## ZnAlSbTe [R3m]
r²SCAN with spin–orbit coupling results
valence split off energy: 0.69 eV
valence spin splitting: 0.00 meV
conduction spin splitting: 0.00 meV
conduction spin splitting coefficient α: 0.12 eV Å

## FrMg4Sb3 [P4/mmm]
r²SCAN with spin–orbit coupling results
valence split off energy: 0.67 eV
valence spin splitting: 0.00 meV
valence spin splitting coefficient α: 0.00 eV Å
conduction spin splitting: 0.00 meV
conduction spin splitting coefficient α: 0.00 eV Å

## Zn2SeS [P3m1]
r²SCAN with spin–orbit coupling results
valence split off energy: 0.27 eV
valence spin splitting: 0.00 meV
conduction spin splitting: 0.00 meV

## NaCaIrH6 [F-43m]
r²SCAN with spin–orbit coupling results
valence split off energy: 0.58 eV
valence spin splitting: 42 meV
conduction spin splitting: 0.00 meV
conduction spin splitting coefficient α: 0.15 eV Å

## SrCa2Te3 [Immm]
r²SCAN with spin–orbit coupling results
valence split off energy: 0.86 eV
valence spin splitting: 0.00 meV
valence spin splitting coefficient α: 0.00 eV Å
conduction spin splitting: 0.00 meV
conduction spin splitting coefficient α: 0.00 eV Å

## Mg2Sn2AsP3 [C2]
r²SCAN with spin–orbit coupling results
valence split off energy: 0.13 eV
valence spin splitting: 1 meV
valence spin splitting coefficient α: 0.14 eV Å
conduction spin splitting: 0.00 meV
conduction spin splitting coefficient α: 0.12 eV Å

## spinel Ag2MoO4
r²SCAN with spin–orbit coupling results
valence split off energy: 0.081 eV
valence spin splitting: 0.00 meV
valence spin splitting coefficient α: 0.00 eV Å
conduction spin splitting: 0.00 meV
conduction spin splitting coefficient α: 0.00 eV Å

## NaLiCl2 [P4/mmm]
r²SCAN with spin–orbit coupling results
valence split off energy: 0.13 eV
valence spin splitting: 0.00 meV
valence spin splitting coefficient α: 0.00 eV Å
conduction spin splitting: 0.00 meV
conduction spin splitting coefficient α: 0.00 eV Å

## RbCaCoH6 [F-43m]
r²SCAN with spin–orbit coupling results
valence split off energy: 0.090 eV
valence spin splitting: 0.00 meV
conduction spin splitting: 0.00 meV

## Fr2KTaTe4 [I-42m]
r²SCAN with spin–orbit coupling results
valence split off energy: 0.40 eV
valence spin splitting: 0.00 meV
conduction spin splitting: 2 meV
conduction spin splitting coefficient α: 0.09 eV Å

## Be4B6O12S [I-43m]
r²SCAN with spin–orbit coupling results
valence split off energy: 0.056 eV
valence spin splitting: 0.00 meV
conduction spin splitting: 0.00 meV

## Fr2RbTaTe4 [I-42m]
r²SCAN with spin–orbit coupling results
valence split off energy: 0.39 eV
valence spin splitting: 0.00 meV
conduction spin splitting: 2 meV
conduction spin splitting coefficient α: 0.09 eV Å

## YIrF6 [R-3]
r²SCAN with spin–orbit coupling results
valence split off energy: 0.77 eV
valence spin splitting: 0.00 meV
valence spin splitting coefficient α: 0.00 eV Å
conduction spin splitting: 0.00 meV
conduction spin splitting coefficient α: 0.00 eV Å

## Cs3Co(NO2)6 [Fm-3]
r²SCAN with spin–orbit coupling results
valence split off energy: 0.060 eV
valence spin splitting: 0.00 meV
valence spin splitting coefficient α: 0.00 eV Å
conduction spin splitting: 0.00 meV
conduction spin splitting coefficient α: 0.00 eV Å

## cubic double perovskite Sr2MgTeO6 [Fm-3m]
r²SCAN with spin–orbit coupling results
valence split off energy: 0.018 eV
valence spin splitting: 0.00 meV
valence spin splitting coefficient α: 0.00 eV Å
conduction spin splitting: 0.00 meV
conduction spin splitting coefficient α: 0.00 eV Å

## Mg3ZnTe4 [P-43m]
r²SCAN with spin–orbit coupling results
valence split off energy: 0.83 eV
valence spin splitting: 0.00 meV
conduction spin splitting: 0.00 meV

## RaSrInSbO6 [F-43m]
r²SCAN with spin–orbit coupling results
valence split off energy: 0.018 eV
valence spin splitting: 0.00 meV
conduction spin splitting: 0.00 meV

## Sr2InNbO6 [Fm-3m]
r²SCAN with spin–orbit coupling results
valence split off energy: 0.018 eV
valence spin splitting: 0.00 meV
valence spin splitting coefficient α: 0.00 eV Å
conduction spin splitting: 0.00 meV
conduction spin splitting coefficient α: 0.00 eV Å

## CaMgBr4 [C2/m]
r²SCAN with spin–orbit coupling results
valence split off energy: 0.51 eV
valence spin splitting: 0.00 meV
valence spin splitting coefficient α: 0.00 eV Å
conduction spin splitting: 0.00 meV
conduction spin splitting coefficient α: 0.00 eV Å

## rock-salt BaTe
r²SCAN with spin–orbit coupling results
valence split off energy: 0.83 eV
valence spin splitting: 0.00 meV
valence spin splitting coefficient α: 0.00 eV Å
conduction spin splitting: 0.00 meV
conduction spin splitting coefficient α: 0.00 eV Å

## Cu2GaAlTe4 [I-4]
r²SCAN with spin–orbit coupling results
valence split off energy: 0.52 eV
valence spin splitting: 0.00 meV
valence spin splitting coefficient α: 0.10 eV Å
conduction spin splitting: 2 meV
conduction spin splitting coefficient α: 0.24 eV Å

## ZrAuIn [F-43m]
r²SCAN with spin–orbit coupling results
valence split off energy: 0.52 eV
valence spin splitting: 0.00 meV
conduction spin splitting: 15 meV
conduction spin splitting coefficient α: 0.40 eV Å

## AgGaTeSe [Cc]
r²SCAN with spin–orbit coupling results
valence split off energy: 0.46 eV
valence spin splitting: 19 meV
valence spin splitting coefficient α: 0.63 eV Å
conduction spin splitting: 6 meV
conduction spin splitting coefficient α: 0.55 eV Å

## stannite Cu2HgGeS4 [I-42m]
r²SCAN with spin–orbit coupling results
valence split off energy: 0.066 eV
valence spin splitting: 3 meV
valence spin splitting coefficient α: 0.16 eV Å
conduction spin splitting: 0.00 meV
conduction spin splitting coefficient α: 0.09 eV Å